DFT results

Task: estimate the r²SCAN result for arsenic incorporated on the nitrogen sublattice in N1 Sc2 Sn1 Ti1 in P4/mmm (1 in 6).
Answer: substitution energy 3.53 eV

Q: What does HSE06 give for gold incorporated on the silicon sublattice in O2 Si1 in I$\bar{4}$2d (1 in 16) (remark: doubtful: it includes the strain energy of another functional's geometry)?
A: The substitution energy is 13.26 eV.